formula, symmetry, case, functional, remark, base-10 logarithm of the number of vacancies per host atom needed to bind half of the argon atoms at 100 °C, base-10 logarithm of the number of vacancies per host atom needed to bind half of the argon atoms at 400 °C, base-10 logarithm of the number of vacancies per host atom needed to bind half of the argon atoms at 800 °C
TiSi (titanium monosilicide), Pnma, one Ar atom captured by the Ti monovacancy, RPBE on rescaled r²SCAN geometries, "not checked against measurements; the small cell strains the interstitial, raising its energy", -58.3, -32.6, -20.7
RuO2 (ruthenium dioxide), P4_2/mnm, one Ar atom captured by the Ru monovacancy, PBEsol on rescaled r²SCAN geometries, "not checked against measurements; run without spin, though r2SCAN would give the crystal moments; the small cell strains the interstitial, raising its energy", -65.1, -36.1, -22.6